- Ca1 Ni1 Zn1 (space group Imma): DFT (r2SCAN) Ni 3d orbital occupancy per atom 9.1, band center ε_3d − E_F of occupied Ni states -1.60 eV, Zn 3d orbital occupancy per atom 10, band center ε_3d − E_F of occupied Zn states -7.37 eV
- Bi1 Cr1 O5 Zn1 (space group P2_1/c): r2SCAN+U Cr 3d orbital occupancy per atom 3.9, occupied Cr 3d band center relative to the valence band maximum -4.69 eV, O 2p orbital occupancy per atom 4.9, occupied O 2p band center relative to the valence band maximum -4.03 eV